bare Rh(111), C atom (bonded to O and 2 C, and to Rh of the surface; C-O 1.40 Å, C-C 1.44 to 1.51 Å, C-surface Rh 2.08 Å) of intact adsorbed hexafluoroacetylacetone (enol), coverage 1.01 per nm² by r²SCAN on r²SCAN+rVV10 geometries -> Q_Bader of C (ground state) 0.49 e, final-state Bader charge of C, including the core-hole charge -0.52 e, screening electrons gained by the adsorbate with the core hole (Bader count, which overstates charge transfer) 0.85